DFT results

## single ruthenium adatom on iridium (111) subjected to 3% in-plane biaxial compression
RPBE results
remark: not checked against measurements
Ed (hopping, easiest direction): 0.186 eV

## hydroxylated monoclinic ZrO2(-111), with 4.5 bridging OH per nm², reaction O-H* + Ru(EtCp)2 → O-Ru(EtCp)* + EtCpH (Ru(EtCp)2 = bis(ethylcyclopentadienyl)ruthenium) at a full inhibitor layer of (dimethylamino)trimethylsilane (bound by SiMe3(NMe2) + H* → SiC3H9* + C2H7N; 3.0 per nm²), 1.33 nm² cell
HSE06-D3(BJ)//r2SCAN+rVV10 results
remark: not checked against measurements; from a constrained structure, not a true saddle
apparent activation energy relative to the separated reactants: 5.57 eV
activation barrier from the adsorbed state: 6.22 eV
shift of the transition-state energy by the inhibitor, inhibited less uninhibited surface, each at its best site: 4.79 eV

## loss of I⁻ from gaseous SiHFBrI⁻ to give SiHFBr
ωB97M-V//ωB97X-D3(BJ) results
remark: not checked against measurements
E_diss at 0 K: 1.19 eV

## free-standing 1T-PtS₂ monolayer with O at the S site
DFT-HSE06 results
remark: such sites, shapes and spins missed their lab check
N_↑ − N_↓ (q = -1): 1 μB
minimum O–Pt distance for defect charge -1: 2.15 Å
net atomic charge of O from Bader analysis, charge state -1: -0.87 e

## amorphous InGaZnO4 of low density (4.75 g/cm³), Ga atom (bonded to 4 O; 3.16 Å from the defect) at an O vacancy holding one H (charge -1; as H on metal; the missing O was bonded to 3 In; nearest metals In at 1.6 Å, In at 1.9 Å, In at 2.1 Å, Zn at 3.0 Å and Zn at 3.3 Å)
HSE06 on r2SCAN geometries results
remark: such values missed their lab check; a learned potential made the glass; it may ionize in a larger cell; metals trap two of the electrons, and in HSE06 such forms are almost never as stable as charge +1
⁷¹Ga C_Q: -18.3 MHz

## a-GaZnO (Ga:Zn = 1:2), O atom (bonded to 1 Ga and 3 Zn at 1.92 to 2.39 Å), no defects, quench #1
r2SCAN with semicore states results
remark: such values missed their lab check; a learned potential made the glass
¹⁷O NMR quadrupolar coupling parameter C_Q: -3.03 MHz

## MoP (P-6m2), Cu migration by the interstitial mechanism
HSE06 on r2SCAN geometries results
remark: not checked against measurements; a hybrid on so coarse a k-mesh is unreliable in a metal
migration energy along [001]: 2.17 eV

## V_O near the a-Al₂O₃/a-SiO₂ interface, site with 1 Al and 1 Si neighbors in amorphous SiO₂, 1.4 Å away from interface 2
DFT-HSE06 results
remark: one site in one model; a metastable level; not converged with the cell's size; this method missed its lab check; includes rebonding
ε_vert(+1→0) − E_VBM(a-Al₂O₃): 5.43 eV
lattice relaxation energy following the vertical +1 → 0 transition: 3.03 eV
ε_vert(0→+1) − E_VBM(a-Al₂O₃): 0.05 eV
lattice relaxation energy following the vertical 0 → +1 transition: 2.35 eV
ΔQ between the relaxed geometries of charge states +1 and 0: 25.1 amu^½ Å

## elementary step CH₃C(O)₂CHC(CH)O* + O* → CH₃C(O)₂CHC(C)O* + OH* on Ru(10-11)
rev-vdW-DF2 results
remark: not checked against measurements
reaction energy E_rxn, non-interacting separate adsorbates: 0.07 eV

## Si, Al(Si)-Coᵢ pair, charge 0, spin 1, about C3v symmetry, nucleus: Si with 4 Si at 2.35 to 2.36 Å, 4.48 Å from the atom with the most spin, mean of 6 alike
DFT-HSE06 results
spin-up minus spin-down electron count in the atom's Voronoi cell: 0.007 electrons
site-projected net spin of s character (PAW sphere): 0.001 electrons
integrated p spin density inside the atomic PAW sphere: 0.002 electrons

## polar orthorhombic (Pca21) ZrO2 with Y on 3.12% of the cation sites and Ta on 3.12% of the cation sites, stress-free, one quasi-random Zr30YTaO64 cell, single domain, axis 1 the long one and 3 along the polarization as counted from fluorite
DFT (LDA) results
remark: not checked against measurements
piezoelectric stress coefficient e33: -1.79 C/m²
piezoelectric stress coefficient e31: -1.27 C/m²
piezoelectric stress coefficient e32: -1.70 C/m²
piezoelectric stress coefficient e15: -0.18 C/m²
piezoelectric stress coefficient e24: 0.79 C/m²

## α-cristobalite SiO₂ (101) with a trimethylsiloxy grafting density of 2.4 nm⁻² and a surface OH density of 2.4 nm⁻², Cl atom (bonded to C of the surface; accepting an H bond from O) of reacted ClF3 (split into CH3Cl (with CH3 from the slab, with no bond to the surface), CH3F (with CH3 from the slab, with no bond to the surface) and 2 × F (on Si)), adsorption density 0.61 nm⁻²
HSE06 ΔSCF on r2SCAN+rVV10 geometries results
remark: its lab check passed, but had no case like this; one of several forms of this termination; other products may be lower
binding energy Eb of the chlorine 2p3/2 level with respect to the vacuum level of the surface without adsorbates (calibrated to one measured line): 204.84 eV